Simulation summary

| Formula | Space group | Case | Method | Remark | Result |
|---|---|---|---|---|---|
| orthorhombic GaAl₂PAs₂(001) slab | #71 | thickness t = 22.7 Å | optB88-vdW | doubtful: it includes the strain energy of another functional's geometry | surface energy 0.79 J/m2 |
| Cu₂ZrS₃ | - | free-standing 2D crystal | r2SCAN+D3(BJ) | - | ionization potential 5.44 eV |
| rhombohedral IrAlF₆ | #148 | neutral vacant Al site, 32 atoms/cell | r2SCAN+D3(BJ) | - | net spin moment of the cell 3 μB; largest spin moment on one atom 0.514 μB |
| monoclinic WMo₃S₇Te | #6 | neutral vacant S site (site 7 of 7), 24 atoms/cell | r2SCAN+D3(BJ) | - | mean outward shift of the defect site's first shell of neighbours -0.025 Å; largest shift of a host atom 0.077 Å |
| Zr2Ta3Ir | P63/mmc | (10-10) surface, 14.3 Å film | r2SCAN | - | mean distance to the nearest neighbour 2.809 Å; distance between the film's outermost nuclei 12.71 Å; shortest distance between two atoms 2.610 Å |
| Zr3C2S | P63/mmc | neutral S-on-C antisite, 48-atom cell, from the pure elements | r2SCAN | - | formation energy 0.06 eV |
| tetragonal V₆CrMo₃Al₂ | #107 | - | PBEsol | - | formation energy -0.13 eV/atom |
| HfZr2S3Se3 | - | sheet | HSE06 | doubtful | ionization potential 6.42 eV |
| monoclinic TiGeO₄(100) slab | #12 | thickness t = 9.3 Å | HSE06 | - | surface energy 1.23 J/m2 |
| monoclinic YZnGeN₃ | #9 | neutral vacant N site (next to 1 Ge, 2 Y and 1 Zn), 36 atoms/cell | DD-r2SCANH | doubtful | calculated widest gap near the Fermi level 1.423 eV |
| InSiTe3 | P-31m | sheet, 1 layer | r2SCAN+D4 | - | electron affinity 4.33 eV |
| orthorhombic CdHg₄S₂Se₃ | #44 | - | r2SCAN | - | formation energy -0.34 eV/atom |
| rhombohedral Mg₂Pt₃Si | #166 | - | PET-OMAD-S (machine-learned potential) | - | elastic constant C44 49.05 GPa; Poisson's ratio (Hill average) 0.306; longitudinal speed of sound in a polycrystal 4.665 km/s; transverse speed of sound in a polycrystal 2.465 km/s; elastic Debye temperature 326.4 K |
| orthorhombic VAl₄O₇ | #63 | neutral vacant Al site (site 2 of 2), 48-atom supercell, referenced to the pure elements | r2SCAN+D3(BJ) | - | formation energy 4.58 eV |
| 3R-CuAlO₂ | - | - | vdW-DF-C09 | - | calculated widest gap near the Fermi level 1.980 eV; calculated gap between filled and empty levels 1.980 eV |
| rhombohedral La₆RuIr₂Rh | #146 | Hf substitutional on La (site 2 of 2), on 1 of 18 sublattice sites | r2SCAN | - | lattice constant a 7.184 Å; lattice constant c 19.45 Å; mean distance from the doped site to its 4 nearest neighbours 2.662 Å; change in volume per atom -1.776 % |